DFT results

Crystal, Symmetry, System, Theory, Directionally averaged tensile surface stress [N/m]
AuCrTe4, P2/m, "(10-1) surface, ending in half a plane of Au over Te", r²SCAN+rVV10, 0.5